| formula | symmetry | system | method | remark | result |
|---|---|---|---|---|---|
| amorphous In<sub>2</sub>O<sub>3</sub> | - | O atom (bonded to 3 In at 2.04 to 2.20 Å), defect-free, melt-quenched sample 6 | r2SCAN with semicore states | such values missed their lab check; a learned potential made the glass | ¹⁷O quadrupolar coupling constant C_Q 4.52 MHz |
| reaction Zr(CH3O)(MeCp)2(CH3)* + H* → Zr(CH3O)(MeCp)2* + CH4* on Al-terminated D023-ZrAl3(110) | - | - | harmonic transition-state theory on RPBE//rev-vdW-DF2 | - | log10 k<sub>fwd</sub> (s⁻¹ per site, unit coverages) at 200 °C 2.4; log10 k<sub>fwd</sub> (s⁻¹ per site, unit coverages) at 300 °C 4.0; log10 k<sub>fwd</sub> (s⁻¹ per site, unit coverages) at 400 °C 5.2; log10 k<sub>b</sub> (s⁻¹ per site, unit coverages) at 300 °C -7.7 |
| hydroxylated m-HfO<sub>2</sub>(-111) slab carrying 2.3 terminal OH and 2.3 bridging OH groups per square nanometre | - | reaction O-SiH3* + H2O → O-SiH2(OH)* + H2 (co-reactant's ligand exchange; following O-H* + SiH3(NiPr2) → O-SiH3* + HNiPr2; the grafted Si is bonded to two O of the surface), A<sub>cell</sub> = 1.31 nm² | r2SCAN+rVV10 | this method missed its lab check on barriers; a higher saddle may lie on the way; a state may be no true minimum; the barrier may be largely the molecule's release from another site | back-reaction barrier from the surface-bound products 1.60 eV |
| rhombohedral lanthanum aluminum oxide | - | vacancy–N complex (V<sub>Al</sub>–N<sub>O</sub>), lowest-energy structure taken separately for each charge | DD-r2SCAN | rough, as the host's stress is far from linear; not checked against measurements | ΔV<sub>rel</sub> (q = +2, E<sub>F</sub> = E<sub>V</sub>) 7.1 Å3; relaxation volume for q = +2, E<sub>F</sub> at the CBM 4.5 Å3; linear strain dependence of the formation energy under in-plane biaxial tension on (001), defect charge +2, Fermi level pinned at the valence band edge -164 meV/%; minimum ∂E<sub>form</sub>/∂ε over orientations, uniaxial tension along [100] with lateral relaxation, charge state +2, Fermi level at E<sub>v</sub> -126 meV/%; formation energy change per unit tensile strain under [100] uniaxial stress, highest value over orientations, q = +2, E<sub>F</sub> at the valence band maximum 12 meV/% |
| an N dangling bond (backed by three Ga) with added F near the interface of Al2O3 on GaN(0001) | - | 1.3 Å into the GaN from interface 2, the N face, (000-1), of GaN against Al2O3 | HSE | one site in one model; the site was built around H, so may be tight; a lower structure may be missing; the passivant doesn't stay bonded at the defect; the defect moves or rebonds away from this site; its depth differs with its charge; not checked against measurements | F binding energy relative to the gas-phase atom (positive when bound, electron chemical potential at the GaN CBM) 3.55 eV |
| lone zinc adatom on suspended monolayer 1H-MoTe<sub>2</sub> with one oxygen dopant replacing an Te atom of the upper face | - | - | r2SCAN+rVV10 | this method missed its lab check | binding strength at the deepest site, measured from the isolated atom (positive if bound) 0.59 eV; E<sub>TS</sub> − E<sub>free</sub> atom for penetration through the sheet 1.67 eV; energy at the most stable site relative to bulk Zn 1.10 eV; transition-state energy for passing through the sheet, relative to bulk Zn 3.36 eV; relative energy of the deepest site (zero: adatom on pristine sheet) -0.38 eV; E<sub>TS</sub> for penetration vs. adatom on the pristine sheet 1.88 eV |
| polar orthorhombic (Pca21) ZrO2 with Sr on 6.25% of the cation sites and Mo on 6.25% of the cation sites | - | stress-free, one quasi-random Zr28Sr2Mo2O64 cell, uniform polarization reversal with the polar and spacer layers swapping roles | GGA-PBEsol | the same calculation in r2SCAN+rVV10 missed its lab check; real films switch at far lower fields | intrinsic coercive field from the maximum slope of the switching path, forward 6.9 MV/cm; intrinsic switching field from the maximum slope of the energy path, backward 7.0 MV/cm |
| SiH<sub>3</sub>SiH<sub>2</sub>* on Ni/Si-terminated NiSi(111) precovered with 7.8 Ni*/nm² | - | slab cell with a surface area of 1.16 nm² | rev-vdW-DF2 | an adsorbate has partly split; an adsorbed state may be short-lived | net adsorbate charge (Bader partitioning of the electron density) 0.23 e; change in surface work function after adsorption 0.02 eV; highest harmonic vibrational frequency of the adsorbate 2137 1/cm |
| Pd/1T-PtS<sub>2</sub> monolayer (single adatom) | - | - | HSE06//r2SCAN+rVV10 | the same calculation in r2SCAN+rVV10 missed its lab check on barriers | activation energy for adatom hopping along the easiest direction 0.016 eV |
| amorphous HfO2 on amorphous InGa3Zn2O8 | - | In atom (bonded to 4 O at 2.02 to 2.10 Å; 3.0 Å from the defect's centre; 5.4 Å into the amorphous InGa3Zn2O8 from the interface) at an O vacancy with added 2 H (charge +2; 5.9 Å into the amorphous InGa3Zn2O8 from the interface) in a stack | PBEsol ΔSCF on HSE06 geometries | atoms' shifts narrowly missed their lab check; one small model of the interface; includes a wider rearrangement of the stack; atoms move off their sites; the passivant doesn't stay bonded at the defect | In 3d chemical shift relative to the same atom in the absence of the defect 0.26 eV; initial-state part of the defect-induced In 3d BE shift (same atom, with vs. without the defect) 0.31 eV; screening part of the defect-induced In 3d core-level shift (same atom, with vs. without the defect) -0.05 eV |
| monoclinic HfO2(001) on amorphous SiO2 | - | added F atom (bonded to 1 Si at 1.67 Å; 1.5 Å into the amorphous SiO2 from the interface) at an O vacancy with added 2 F (charge -2; 0.2 Å into the amorphous SiO2 from the interface) in a stack | HSE | one small model of the interface; atoms move off their sites | F IAO charge (ground state) -0.57 e |
| tetragonal (P42/nmc) phase of ZrO<sub>2</sub> doped with Al on 12.5% of cation sites, with 3.12% of the O sites vacant for charge compensation | - | on a (001) polar-phase template at +2% epitaxial strain, in its own energetically favored orientation, one Zr<sub>28</sub>Al<sub>4</sub>O<sub>62</sub> quasirandom configuration | GGA-PBEsol | the same calculation in r2SCAN+rVV10 missed its lab check; the tetragonal cell is distorted, and is tetragonal only on average | relative phase energy with the monoclinic film taken as zero 42.3 meV per formula unit |
| ZnO | - | Tc dopant on a Zn site, charge +1, spin 2, about Cs symmetry, nucleus: Zn with 4 O at 1.95 to 2.01 Å, 3.06 Å from the atom with the most spin | r2SCAN on HSE06 geometries | the isotropic part lacks core polarization | isotropic part of the zinc-67 hyperfine coupling 4.39 MHz; b(⁶⁷Zn) (hyperfine convention A∥ = a + 2b) 0.12 MHz |
| Ir(hfac)(CO)<sub>2</sub>* → Ir(CF<sub>3</sub>C(O)CC(CF<sub>3</sub>)O)(CO)<sub>2</sub>* + H* on Ir(111) + 5.6 CO/nm² | - | 1.61 nm² cell, hfac: hexafluoroacetylacetonate | harmonic transition-state theory on RPBE//rev-vdW-DF2 | may be too fast, as any rise to the separated fragments isn't counted | log10(s<sub>r</sub>) at 300 °C, with s<sub>r</sub> the reactive sticking coefficient without blocking by the layer -32.7 |
| Si2N2O | Cmc21 | Al on Si's site next to B on Si's site, charge 0, spin 1, about C1 symmetry, nucleus: Si with 1 O at 1.62 Å and 3 N at 1.70 to 1.77 Å, 1.77 Å from the atom with the most spin | PBEsol on HSE06 geometries | the isotropic part lacks core polarization | A<sub>iso</sub>(²⁹Si) 10.4 MHz; b(²⁹Si) (A∥ = a + 2b) 0.17 MHz |
| Ga on Si's site near the interface of Si3N4 on the polar faces of Al0.25Ga0.75N | - | 1.7 Å into the amorphous Si3N4 from interface 1, the metal face, (0001), of Al0.25Ga0.75N against Si3N4, at a site bonded to 4 N | HISS | one site in one model; shallow levels aren't counted | energetically favoured charge state with E<sub>F</sub> at the top of the Al<sub>0.25</sub>Ga<sub>0.75</sub>N valence band 1 e; stable charge state for the Fermi level at the Al<sub>0.25</sub>Ga<sub>0.75</sub>N conduction band minimum -1 e |
| a-Ga-Zn-O (cation ratio Ga:Zn = 1:2) | - | O atom (bonded to 2 Ga and 1 Zn; 3.40 Å from the defect) at an O vacancy (charge +2; the missing O was bonded to 1 Ga and 3 Zn; nearest metals Zn at 2.5 Å, Zn at 2.7 Å, Zn at 2.8 Å, Zn at 2.9 Å and Ga at 3.0 Å) | LAK on r2SCAN geometries | such values missed their lab check; a learned potential made the glass; includes a lasting rearrangement of the glass | ¹⁷O quadrupolar coupling constant C_Q 4.27 MHz |
| (001) surface of monoclinic ZrO<sub>2</sub>, hydroxylated with 7.5 bridging OH per nm² | - | reaction O-H* + InMe3 → O-InMe2* + CH4 (first ligand exchange), A<sub>cell</sub> = 1.07 nm² | r2SCAN+rVV10 | - | calculated thin-slab band gap including surface states before the reaction 4.39 eV; calculated E<sub>LUMO</sub> − E<sub>HOMO</sub> of the thin slab in the TS configuration (surface states counted) 3.61 eV; calculated thin-slab band gap including surface states after the reaction and removal of any gaseous product 3.91 eV |
| the gas-phase protolysis HfCl4 + CH3SH → Hf(CH3S)Cl3 + HCl | - | - | PW6B95-D3(BJ)//ωB97X-D3(BJ) | the same calculation in ωB97M-V missed its lab check on transition metals' reaction enthalpies | enthalpy of reaction at 298 K 62.0 kJ mol⁻¹ |
| O vacancy near the interface of a-SiO<sub>2</sub> on ML MoS<sub>2</sub> | - | 3.2 Å into the amorphous SiO2 from interface 1, total charge 0, reaction: Si-Si + H2O → Si-OH + H-Si | HSE06+D3(BJ) | one path at one site in one model; an end point may not be fully relaxed; may include a change elsewhere in the stack; not checked against measurements | barrier height for the reverse reaction 2.43 eV |
| C diffusion along the coincidence-site-lattice interface between Cu(111) and Ru(0001) | - | 13:12 lattice match, 16.1° rotation, strains of -2.7% and -2.7% in Ru | GGA-PBEsol | the same calculation in r2SCAN missed its lab check; an idealized interface; metastable, as the host can rebuild around the defect | relative energy of substitutional C, referenced to the most stable C state there 1.05 eV |
| InGaZnO<sub>4</sub> (amorphous, low density, 5.24 g/cm³) | - | H atom (of a hydroxyl; nearest O at 0.972 and 2.15 Å; its O has Zn at 1.90 Å (which has 4 O), In at 2.14 Å (5 O)) at interstitial H (charge +1; as a hydroxyl; nearest metals Zn at 2.5 Å, In at 2.7 Å, Zn at 3.0 Å, Zn at 3.1 Å and Ga at 3.4 Å) | LAK on r2SCAN geometries | such values missed their lab check, which had only other elements; a learned potential made the glass; includes a lasting rearrangement of the glass | quadrupolar coupling C_Q(²H) 0.277 MHz; η (EFG) 0.09 |
| Si(100)-(2×1):H with H–Si–Si–H dimers | - | C atom (in C4H10O2Sb; bonded to 3 H and C; one of 2 alike) of the adsorbed product of the step Si-H* + Sb(OEt)3 → Si-Sb(OEt)2* + EtOH, at a coverage of 0.85/nm² | r2SCAN on r2SCAN+rVV10 geometries | the product may have lower forms | ground-state QTAIM charge of C 0.05 e |
| chd* → cyclo[CH<sub>2</sub>CHCHCHCHCH]* + H* on Rh(111) with 7.9 CO nm⁻² preadsorbed | - | 1.01 nm² cell, chd: 1,3-cyclohexadiene | harmonic transition-state theory on rev-vdW-DF2 | this method missed its lab check on clean surfaces' barriers; any barrier to entering the layer is left out | log10(s<sub>r</sub>) at 300 °C, with s<sub>r</sub> the reactive sticking coefficient without blocking by the layer 0.0 |